With PET-OMAD-S (machine-learned potential), we obtain for tetragonal BaPdSiGe2 (I4mm) an E$_{f}$ of -0.60 eV per atom.

With SevenNet-l3i5 (machine-learned potential), we obtain for WMoNi$_{2}$ (P4/mmm) an atomic volume of 13.3 Å³ per atom.

Calculations on Gd2Au2In (P4/mbm) with HSE yield a DOS within ~0.2 eV of E$_{F}$ of 0.423 states/eV per atom and a maximum local spin moment of 7.189 μB.

With rev-vdW-DF2, we obtain for Mg2Ge5ZnO8 (P4mm) an E$_{f}$ of -1.49 eV per atom.

Calculations on La$_{2}$CoLiC (P4/mmm) with GGA-PBEsol yield an atomic volume of 20.3 Å³ per atom.

Calculations on Rb2CoF6 (Fm-3m) (-3.6% uniaxial strain along [001], other dimensions held) with r2SCAN+rVV10 yield a net magnetic moment μ of 0.56 μ_B/atom.

Calculations on RbScGaF$_{7}$ (Amm2) with r²SCAN yield an optical absorption threshold at 10 per micron of 7.296 eV, an optical reflectivity at a wavelength of 589 nm of 4.401 %, a refractive index at 589 nm of 1.531, a k (589 nm) of 0.000, a refractive index at 193 nm of 1.762 and a k (193 nm) of 0.047.

With GGA-PBEsol, we obtain for Cd$_{2}$MnPN$_{4}$ (Amm2) (lattice fixed to that of Zn$_{2}$MnPN$_{4}$) an elastic-constant Debye temperature T$_{D}$ of 285.3 K.

With GGA-PBEsol, we obtain for Ca$_{2}$AlNbO$_{6}$ (Fm$\bar{3}$m) a ν$_{VRH}$ of 0.255, a polycrystalline longitudinal sound velocity of 8.693 km s⁻¹, a polycrystalline transverse sound velocity of 4.986 km s⁻¹ and an elastic-constant Debye temperature T$_{D}$ of 736.7 K.

Calculations on Mg$_{2}$PtPd$_{3}$ (Cmmm) with PET-OMat-S (machine-learned potential) yield a lowest zone-centre optic mode frequency (negative when imaginary) of 95.10 cm-1.

Calculations on Na2CdSTe (P3m1) with GGA-PBEsol yield a Hill-averaged shear modulus G$_{H}$ of 14.01 GPa, an E$_{Hill}$ of 36.06 GPa, an elastic constant C$_{11}$ of 55.81 GPa, an elastic constant C$_{12}$ of 27.86 GPa and an elastic constant C$_{13}$ of 16.25 GPa.

With HSE, we obtain for MoIrCo (P2$_{1}$/m) a theoretical bandgap energy of 0.00 eV.